Simulation summary

Q: What does DFT-PBEsol give for inverse perovskite SnCa$_3$O (under biaxial strain of +0.75% in the (110) plane)?
A: The energy relative to the unstrained structure is 0.887 meV per atom and the half-trace of the in-plane stress tensor (compression negative) is 1.019 GPa.

Q: What does PET-OMAD-S (machine-learned potential) give for L12 SnPd$_3$ [Pm$\bar{3}$m] (under biaxial strain of +1.5% in the (111) plane)?
A: The energy relative to the unstrained structure is 5.685 meV per atom and the half-trace of the in-plane stress tensor (compression negative) is 3.689 GPa.

Task: estimate the PET-OMAD-S (machine-learned potential) result for InCdTi$_{10}$ [C2/m] (under uniaxial strain of -3% in the [100] direction, other dimensions fixed) (remark: doubtful: it relaxed to a cell whose proportions differ from the given one's by over 8%).
Answer: energy relative to the unstrained structure 6.339 meV per atom and tension-positive uniaxial stress -3.975 GPa

Task: estimate the MEAM (force field) result for Pd$_5$Ti$_3$ [P4/mmm] (+3% (001) biaxial strain, out-of-plane dimension fixed).
Answer: energy relative to the unstrained structure 26.72 meV per atom and half-trace of the in-plane stress tensor (compression negative) 8.701 GPa

Task: estimate the DFT-r2SCAN result for Al$_2$AsSb [P$\bar{4}$m2] (-1.5% uniaxial strain parallel to [110]).
Answer: energy relative to the unstrained structure 1.258 meV per atom and tension-positive uniaxial stress -1.012 GPa

Q: What does rigid-ion Morse (force field) give for Ruddlesden–Popper Sr3Ti2O7 [I4/mmm] (+0.8% biaxial strain in the (001) plane)?
A: The energy relative to the unstrained structure is 1.102 meV per atom and the half-trace of the in-plane stress tensor (compression negative) is 1.642 GPa.

Q: What does MACE-MPA-0 (machine-learned potential) give for trigonal BaSi2 [P-3m1] (-2.4% uniaxial strain along [11-20])?
A: The energy relative to the unstrained structure is 2.560 meV per atom and the tension-positive uniaxial stress is -1.388 GPa.

Q: What does DFT-r2SCAN give for CdZn$_3$Mg$_2$S$_2$Se$_4$ [P1] (under biaxial strain of -4.5% in the (100) plane)?
A: The energy relative to the unstrained structure is 35.27 meV per atom and the half-trace of the in-plane stress tensor (compression negative) is -5.529 GPa.

Q: What does DFT-PBEsol give for β-Ga$_2$O$_3$ (under biaxial strain of -3% in the (001) plane)?
A: The energy relative to the unstrained structure is 19.10 meV per atom and the half-trace of the in-plane stress tensor (compression negative) is -8.954 GPa.

Task: estimate the DFT-PBEsol result for 6H-SiC [P6$_3$mc] (+3% (11$\bar{2}$0) biaxial strain, out-of-plane dimension fixed).
Answer: energy relative to the unstrained structure 31.73 meV per atom and half-trace of the in-plane stress tensor (compression negative) 15.45 GPa

Q: What does mBEEF give for InCsBr$_2$ [R$\bar{3}$m] (under biaxial strain of +0.75% in the (0001) plane)?
A: The energy relative to the unstrained structure is 0.165 meV per atom and the half-trace of the in-plane stress tensor (compression negative) is 0.128 GPa.

Task: estimate the DFT-PBEsol result for Ag$_5$BrI$_4$ [I4/mmm] (+2% (110) biaxial strain, out-of-plane dimension fixed).
Answer: energy relative to the unstrained structure 6.434 meV per atom and half-trace of the in-plane stress tensor (compression negative) 1.838 GPa

Task: estimate the DFT-PBEsol result for CaIrO3-type MgGeO$_3$ (+1% (100) biaxial strain, out-of-plane dimension fixed).
Answer: energy relative to the unstrained structure 2.517 meV per atom and half-trace of the in-plane stress tensor (compression negative) 4.280 GPa

Task: estimate the MACE-MPA-0+D3(BJ) (machine-learned potential) result for CsKRb2Mg4P4 [I4mm] (+1% biaxial strain in the (100) plane).
Answer: energy relative to the unstrained structure 1.150 meV per atom and half-trace of the in-plane stress tensor (compression negative) 0.703 GPa

Task: estimate the DFT-r2SCAN result for Cu4TiTe4 [I-42m] (+0.75% uniaxial strain along [110]).
Answer: energy relative to the unstrained structure 0.325 meV per atom and tension-positive uniaxial stress 0.579 GPa

Q: What does DFT-r2SCAN give for LaSeO3F [P-1] (-4.5% uniaxial strain along [001], other dimensions held)?
A: The energy relative to the unstrained structure is 17.49 meV per atom and the tension-positive uniaxial stress is -5.480 GPa.

Q: What does DFT-HSE06 give for Zn$_3$Ca$_2$SrBa$_6$ [Cmm2] (under biaxial strain of +3% in the (001) plane) (remark: doubtful)?
A: The energy relative to the unstrained structure is 6.835 meV per atom.

Q: What does DFT-r2SCAN give for wurtzite BP [P6$_3$mc] (-3.6% uniaxial strain parallel to [0001])?
A: The energy relative to the unstrained structure is 24.20 meV per atom and the tension-positive uniaxial stress is -19.05 GPa.

Task: estimate the DFT-r2SCAN result for SnPb$_3$S$_4$ [C2/m] (+1.5% (001) biaxial strain, out-of-plane dimension fixed).
Answer: energy relative to the unstrained structure 5.022 meV per atom and half-trace of the in-plane stress tensor (compression negative) 1.977 GPa

Task: estimate the DFT-PBEsol result for Al$_2$Ag$_2$SSe$_3$ [C2] (under uniaxial strain of +3.6% in the [100] direction, other dimensions fixed).
Answer: energy relative to the unstrained structure 7.935 meV per atom and tension-positive uniaxial stress 3.037 GPa

Task: estimate the DFT-HSE06 result for L10 FeNi (-3% uniaxial strain parallel to [100]) (remark: doubtful).
Answer: energy relative to the unstrained structure 10.08 meV per atom

Task: estimate the r2SCAN+rVV10 result for cubic BAs [F$\bar{4}$3m] (sheared by +3.38% between the [110] and [001] axes).
Answer: energy relative to the unstrained structure 7.706 meV per atom and τ$_{shear}$ 5.351 GPa

Task: estimate the DFT-r2SCAN result for LaTaO4 [Cmc21] (+2% uniaxial strain along [010]).
Answer: energy relative to the unstrained structure 1.988 meV per atom and tension-positive uniaxial stress 2.297 GPa

Task: estimate the DFT-PBEsol result for Pb$_3$Mg$_2$S$_3$Se$_2$ [R$\bar{3}$m] (under biaxial strain of -1% in the (10$\bar{1}$0) plane).
Answer: energy relative to the unstrained structure 1.515 meV per atom and half-trace of the in-plane stress tensor (compression negative) -1.042 GPa